First-principles data

Q: What does r²SCAN+rVV10 give for TlZrSe₂ (P3̄m1)?
A: The enthalpy of formation is -1.22 eV atom⁻¹.